- the reactant complex of the gas-phase ligand exchange ReCl5 + Al(CH3)3 → Re(CH3)Cl4 + Al(CH3)2Cl, triplet: ωB97X-D3(BJ) Re–Cl distance (bond broken in the reaction) 2.35 Å, Mayer bond order of the Re–Cl bond broken in the reaction 0.82, Al–C distance (bond broken in the reaction) 1.97 Å, Mayer bond order of the Al–C bond broken in the reaction 1.03, Re–C separation for the bond created by the reaction 3.99 Å, Mayer bond order of the new Re–C bond made by the reaction 0.00